Computed values

monoclinic Zr₂CuSi₂ (C2/m) / r2SCAN / interband contribution to ε2 at 3 eV: 14 / interband contribution to ε2 at 5 eV: 11
monoclinic Na₂ScInSe₄ (P2/m) / r2SCAN / magnitude of e²qQ/h at the In site: 53.7 MHz / highest-frequency In NQR line: 8.92 MHz
Nb3Ru5 (Cmmm) / r2SCAN / Nb-4d N(EF) per eV per Nb atom: 0.36 / Ru-4d N(EF) per eV per Ru atom: 0.60
ZrTi5C3 (C2/m) / r2SCAN / elastic constant C11: 341 GPa / elastic constant C12: 89.7 GPa / elastic constant C13: 137 GPa / elastic constant C22: 357 GPa / elastic constant C23: 92.9 GPa / elastic constant C33: 332 GPa
Tl3Pb2USe6 (C2/m) / r2SCAN+rVV10 / E_f: -0.84 eV/atom
DyMo6S8 (R-3) / r2SCAN / absorptive part ε2 of the interband dielectric function averaged from 800 to 2500 nm: 3.0
monoclinic Co₅(TeO₃)₄Cl₂ (C2/c) / r2SCAN+U+rVV10 / E_f: -1.22 eV/atom
Pd6AgZn (C2/m) / r2SCAN / absorption cross section per unit volume of a small sphere in water from 400 to 700 nm: 18 μm²/μm³ / absorption cross section per unit volume of a small sphere in water from 700 to 1350 nm: 4.1 μm²/μm³
Rb2TaBr4Cl2 (C2/m) / r2SCAN+rVV10 / nearest-neighbour bond length d(Ta–Cl): 2.35 Å / nearest-neighbour bond length d(Ta–Br): 2.60 Å / nearest-neighbour bond length d(Rb–Cl): 3.49 Å
monoclinic CsFeAsF₆ (C2) / r2SCAN+U / ΘCW: -0.75 K
Nb5B2Sb (I4/mcm) / r2SCAN / absorptive part ε2 of the interband dielectric function averaged from 800 to 2500 nm: 41
orthorhombic ordered Mg₁.₅Zn₄.₅Al (Immm) / r2SCAN / free-carrier plasma energy without interband screening: 6.70 eV / lowest principal unscreened plasma frequency: 6.38 eV / lowest-energy plasmon: 12.54 eV / −Re(ε)/Im(ε) at a wavelength of 633 nm: 0.48 / solar-weighted absorptance of an optically thick sample: 22 % / fraction of daylight transmitted by a 10-nm-thick film: 10 %
monoclinic K₄Ge₂O[B₄O₈(OH)]₂ (C2/c) / r2SCAN shifted to the HSE06 gap / principal refractive index at 589 nm (30° from a): 1.56 / refractive index at 589 nm at 32° to the c axis: 1.58 / refractive index nb at 589 nm: 1.60
CoAu2(CN)8·8H2O (P-1) / r2SCAN+rVV10 / bulk/shear modulus ratio: 2.50 / longitudinal sound velocity vL: 3.49 km/s / transverse wave speed cT: 1.78 km/s / average sound speed v_avg: 2.00 km/s / Debye temperature TD: 262 K / minimum lattice thermal conductivity: 0.76 W/(m·K)
G-phase Ti₆Ni₇Al₁₆ / r2SCAN / E_f: -0.60 eV/atom
ZrPdAuZn (F-43m) / r2SCAN / E_f: -0.57 eV/atom
orthorhombic BiAmRu₂O₇ (Imma) / r2SCAN / E_f: -1.70 eV/atom
orthorhombic Mg₅CuAu₆ (Immm) / r2SCAN / worst-axis resistivity scaling figure of merit ρ0 × λ: 11.5 ×10⁻¹⁶ Ω m²
monoclinic Sr₆Sn₂O (P2₁/c) / r2SCAN / electron effective mass: 0.25 m_e
cubic LuRhF₆ (Fm-3m) / HSE06 / calculated smallest direct band-gap energy Eg,dir: 4.41 eV / bandgap calculated with spin–orbit coupling (SOC): 4.32 eV
triclinic CoOs₂F₁₂ (P-1) / r2SCAN+U+rVV10 shifted to the HSE06 gap / energy at which direct absorption first reaches 1 per micrometre: 3.42 eV / calculated excess of the optical onset over the energy gap: 0.16 eV / energy at which direct absorption first reaches 10 per micrometre: 4.95 eV / 589 nm absorption coefficient due to k-conserving transitions: 0.00 per μm / theoretical maximum power conversion efficiency of a 0.5 μm thick solar cell from direct absorption: 1.3 %
tetragonal BaRuSi (P4/nmm) / r2SCAN / worst-axis resistivity scaling figure of merit ρ0 × λ: 67.7 ×10⁻¹⁶ Ω m²
triclinic AgCuPuS₃ (P-1) / r2SCAN / site-projected magnetic moment of Cu: -0.21 Bohr magnetons / site-projected magnetic moment of Pu: 4.26 Bohr magnetons
Ca2YSe3 (P-3m1) / r2SCAN+rVV10 / R at λ = 450 nm: 13 % / R at λ = 550 nm: 6 % / R at λ = 633 nm: 7 % / R at λ = 650 nm: 9 %